First-principles data

compound & symmetry & functional & result \\
\hline
Na$_2$SnCl$_6$ & P312, trigonal & r2SCAN & computed smallest direct gap 3.25 eV \\
orthorhombic CaZrO$_3$ & Pnma, orthorhombic & HSE06 & computed smallest direct gap 5.66 eV \\
RbAlMo2O8 & P-3m1 & PBE0 & computed smallest direct gap 6.37 eV; density ρ 3.48 g/cm3 \\
ZnThN$_2$ & R$\bar{3}$m, rhombohedral & HSE06+D3 & computed smallest direct gap 3.08 eV; density ρ 7.62 g/cm3; E$_{compound}$ − E$_{competing}$ phases 64 meV/atom \\